Computed values

compound, space group, system, functional, remark, result
TaSi2, P6222, "C40 structure, in tension along [10-10], other stresses relaxed", DFT (r2SCAN), -, true stress σ at a tensile strain of 15% 25.6 GPa; true stress σ at a tensile strain of 17.5% 25.0 GPa
AlAs (aluminium arsenide), F-43m, "under a constant hydrostatic pressure of 8 GPa, in tension along [111], other stresses relaxed, stress and strain counted from the hydrostatic state", DFT (PBEsol), -, true stress σ at a tensile strain of 15% 19.7 GPa; true stress σ at a tensile strain of 17.5% 21.8 GPa; true stress σ at a tensile strain of 20% 23.3 GPa; true stress σ at a tensile strain of 22.5% 23.7 GPa; true stress σ at a tensile strain of 25% 23.8 GPa; true stress σ at a tensile strain of 27.5% 23.3 GPa
NbN (niobium(III) nitride), Fm-3m, "under a constant hydrostatic pressure of 8 GPa, in tension along [111], other stresses relaxed, stress and strain counted from the hydrostatic state", DFT (PBEsol), "in r2SCAN the structure is unstable, or nearly so, even before it's strained", true stress σ at a tensile strain of 57.5% 110.7 GPa; true stress σ at a tensile strain of 60% 108.4 GPa
TiO2 (titanium(IV) oxide), P42/mnm, "rutile-type structure, in tension along [001], other stresses relaxed", DFT (r2SCAN), past the first instability in r2SCAN, true stress σ at a tensile strain of 45% 50.4 GPa
TiN (titanium(III) nitride), Fm-3m, "ordered alloy with Fe on 1 of 8 Ti sites, neutral Ti7FeN8 cell of symmetry Fm-3m, in tension along [100], other stresses relaxed", DFT (r2SCAN), -, true stress σ at a tensile strain of 1% 4.72 GPa; true stress σ at a tensile strain of 2.5% 10.9 GPa; true stress σ at a tensile strain of 5% 19.1 GPa; true stress σ at a tensile strain of 7.5% 25.1 GPa; true stress σ at a tensile strain of 10% 29.1 GPa; true stress σ at a tensile strain of 12.5% 31.4 GPa
TaAl3 (tantalum trialuminide), I4/mmm, "D022 structure, in uniaxial strain normal to (110), lateral lattice held", RPBE, -, true stress σ at a tensile strain of 1.2% 3.33 GPa; true stress σ at a tensile strain of 3% 7.64 GPa; true stress σ at a tensile strain of 6% 13.3 GPa; true stress σ at a tensile strain of 9% 17.3 GPa; true stress σ at a tensile strain of 12% 20.2 GPa; true stress σ at a tensile strain of 15% 22.0 GPa
PtAl2 (platinum dialuminide), Fm-3m, "fluorite-type structure, under a constant hydrostatic pressure of 4 GPa, in tension along [100], other stresses relaxed, stress and strain counted from the hydrostatic state", DFT (PBEsol), past the first instability in r2SCAN, true stress σ at a tensile strain of 10% 7.88 GPa; true stress σ at a tensile strain of 12.5% 9.53 GPa; true stress σ at a tensile strain of 15% 11.6 GPa; true stress σ at a tensile strain of 17.5% 13.5 GPa; true stress σ at a tensile strain of 20% 15.9 GPa; true stress σ at a tensile strain of 22.5% 18.5 GPa
Co, P63/mmc, "in tension along [0001], other stresses relaxed", DFT (PBEsol), -, true stress σ at a tensile strain of 1% 4.00 GPa; true stress σ at a tensile strain of 2.5% 9.53 GPa; true stress σ at a tensile strain of 5% 17.5 GPa; true stress σ at a tensile strain of 7.5% 24.0 GPa; true stress σ at a tensile strain of 10% 29.4 GPa
InP (indium monophosphide), F-43m, "ordered alloy with As on 1 of 8 P sites, neutral In8P7As cell of symmetry F-43m, in tension along [111], other stresses relaxed", RPBE, -, true stress σ at a tensile strain of 15% 8.97 GPa; true stress σ at a tensile strain of 16.2% 8.84 GPa; true stress σ at a tensile strain of 17.5% 8.49 GPa
BAs (boron monoarsenide), F-43m, "in tension along [211], other stresses relaxed", DFT (r2SCAN), -, true stress σ at a tensile strain of 15% 29.7 GPa; true stress σ at a tensile strain of 16.2% 29.8 GPa; true stress σ at a tensile strain of 17.5% 29.7 GPa; true stress σ at a tensile strain of 18.1% 28.9 GPa; true stress σ at a tensile strain of 18.8% 27.9 GPa; true stress σ at a tensile strain of 20% 24.4 GPa
HfB2, P6/mmm, "AlB2-type structure, in tension along [2-1-10], other stresses relaxed", RPBE, past the first instability in r2SCAN, true stress σ at a tensile strain of 27.5% 57.2 GPa; true stress σ at a tensile strain of 30% 56.4 GPa; true stress σ at a tensile strain of 32.5% 54.9 GPa
SnO2, P42/mnm, "rutile-type structure, in tension along [001], other stresses relaxed", DFT (PBEsol), -, true stress σ at a tensile strain of 15% 27.8 GPa; true stress σ at a tensile strain of 17.5% 29.9 GPa; true stress σ at a tensile strain of 20% 31.4 GPa